DFT results

Compound; Symmetry; Functional; Shear modulus of elasticity [GPa]; Young's modulus [GPa]
MgGeSb2; I-42d; DFT (r2SCAN); 21; 54
La4N3F; Cmmm, No. 65; DFT (r2SCAN); 61; 155
CdZn2S3; Cc, No. 9; r2SCAN+rVV10; 27; 73
Bi14Te13S8; R3, No. 146; r2SCAN+rVV10; 19; 46
Cu8Cd4Sn3TaTe8Se8; Imm2; r2SCAN+rVV10; 19; 51
Ti3PdZn2; P4/mmm, No. 123; r2SCAN+rVV10; 69; 176
Ti3Nb3Sn2; R32, No. 155; DFT (r2SCAN); 38; 104
MoAs; P-6m2, No. 187; r2SCAN+rVV10; 121; 302
CaMn3(P2O7)2; P2_1/c, No. 14; DFT (r2SCAN); 42; 110
hexagonal Mn5Si3; -; r2SCAN+rVV10; 89; 222
YZnAl; P63/mmc; DFT (r2SCAN); 59; 140
Y3Ag; Pnma; DFT (r2SCAN); 23; 58
ZnAlON; Pmc2_1, No. 26; DFT (r2SCAN); 79; 206
MgB12C2; Imma; r2SCAN+rVV10; 227; 516
Ca8Mn15SnSb16; Cm, No. 8; r2SCAN+rVV10; 19; 50
HfCo3B2; P6/mmm, No. 191; r2SCAN+rVV10; 179; 443
FeNi4Zn3; P4/mmm, No. 123; DFT (r2SCAN); 61; 163
Cu2C3S3; P-1; DFT (r2SCAN); 25; 65
Zr2V2FeCo; P2_1/m, No. 11; DFT (r2SCAN); 49; 131
Ti2NiSi2; C2/m, No. 12; DFT (r2SCAN); 79; 206
CsTi2OTe2; P4/mmm; r2SCAN+rVV10; 35; 83
CsTbS2; P6_3/mmc, No. 194; r2SCAN+rVV10; 28; 71
Sr2Mn3O8; R-3m; DFT (r2SCAN); 58; 151
LaNiO3; R-3c; DFT (r2SCAN); 80; 210